Simulation summary

FeCo10Ni (Pmm2), at 10 GPa by PET-OMat-S (machine-learned potential) => volume 9.8 A^3/atom
MoW3Te8 (Imm2), (010) plane strained biaxially by -1% by DFT (LDA) => calculated band gap 0.81 eV
Si2Se3 (P-31m) by rev-vdW-DF2 => volume 22.4 A^3/atom
Cu2CdSiTe4 (Aem2) by hybrid DFT (HSE06) (remark: without LO-TO splitting) => highest optical phonon frequency at Γ 365 cm⁻¹
NbRuCu (I4mm) by SG4 => lowest zone-center optical phonon frequency (negative if imaginary) 174.1 cm⁻¹
TeAsBr (P3m1) by r2SCAN+D3(BJ) => heat of formation -0.34 eV/atom
C2H2Cl4 (P2_1/c) by TASK (remark: doubtful) => m_e* 4.77 m₀
Mg4Pb4Te3SSe4 (P1) by DFT (r2SCAN) => a-axis length 7.446 Å, b-axis length 8.359 Å, c 8.373 Å, crystallographic density D_x 6.440 g/cc, ⟨d_NN⟩ 2.837 Å
W3MoSi8 (Cmmm), (010) plane strained biaxially by +2.4% by DFT-PBEsol => near-Fermi-level density of states (DOS, window half-width ≈ 0.4 eV) 0.134 states/eV per atom, elastic strain energy 23.64 meV/atom, mean in-plane stress (negative in compression) 11.41 GPa
KLaSn2O6 (P4/mmm) by DFT-PBEsol => volume 13.4 A^3/atom
Ga4Al3As7 (R3) by PET-MAD-S 1.6 (machine-learned potential) => lowest zone-center optical phonon frequency (negative if imaginary) 86.69 cm⁻¹
AlCoAg14 (Cmmm) by DFT-PBEsol => calculated band gap 0.00 eV
PtSeO4 (Cmcm), at 7.5 GPa by r2SCAN+rVV10 => volume 11.0 A^3/atom
BePb2SnTe4 (P2/m) by MACE-MPA-0 (machine-learned potential) => heat of formation -0.17 eV/atom
PbAgAsS4 (I-4) by DFT-PBEsol => heat of formation -0.11 eV/atom
Al2In2PAsSb2 (Amm2) by DFT-PBEsol => volume 27.7 A^3/atom